Formula & Space group & Case & Method & Remark & Result \\
\hline
Zn$_{2}$Cu & P4/nmm & under biaxial strain of -2.4% in the (001) plane & PET-OMat-S (machine-learned potential) & - & volume per atom 13.7 Å3/atom \\
PbZn$_{3}$Te$_{4}$ & P-43m & - & r2SCAN meta-GGA & - & min. optical phonon freq. at Γ (imag. as negative) 34.89 1/cm \\
NaLi$_{2}$LaSb$_{2}$ & P-3m1 & - & PET-OMat-S (machine-learned potential) & without LO-TO splitting & maximum zone-center phonon frequency (no LO-TO splitting) 335 1/cm \\
NaCuAl$_{2}$O$_{4}$ & R-3m & (2,2) superlattice & SevenNet-0 (machine-learned potential) & - & E$_{f}$ -2.20 eV per atom \\
ScZr$_{4}$NbSi$_{4}$ & P4/m & - & r2SCAN meta-GGA & - & volume per atom 18.3 Å3/atom \\
Al2Si & P4/nmm & - & vdW-DF3-opt1 & - & volume per atom 16.7 Å3/atom \\
InGa$_{3}$P$_{2}$As$_{2}$ & P-4m2 & - & r2SCAN meta-GGA & - & volume per atom 22.8 Å3/atom \\
caesium dichlorobromide (CsBrCl$_{2}$) & R-3m & - & WC & - & reciprocal of the direction-averaged inverse hole effective mass 2.022 m0 \\
DyIrSi$_{3}$ & I4mm & +1% strain applied along the [100] axis & DFT (PBEsol) & - & volume per atom 16.9 Å3/atom \\
LiAgSO$_{4}$ & I-4 & - & HSE06 hybrid DFT & without LO-TO splitting & maximum zone-center phonon frequency (no LO-TO splitting) 1099 1/cm \\
pyrochlore lutetium dititanate & Fd-3m & external pressure of 4.5 GPa & TASK & - & theoretical direct band gap 3.607 eV \\
YScInN3 & I4mm & -0.8% biaxial strain in the (001) plane & PBEsol on HSE06 bands + SOC & doubtful & electron mobility (directional average, 300 K) 174.1 cm² V⁻¹ s⁻¹; 300 K electron mobility averaged within the strain plane 260.6 cm² V⁻¹ s⁻¹; electron mobility perpendicular to the strained plane at 300 K 1.173 cm² V⁻¹ s⁻¹; μ$_{p}$ at 300 K (isotropic average) 98.84 cm² V⁻¹ s⁻¹; 300 K average hole mobility in the plane of the applied strain 142.2 cm² V⁻¹ s⁻¹; μ$_{p}$ normal to the strained plane at 300 K 12.06 cm² V⁻¹ s⁻¹ \\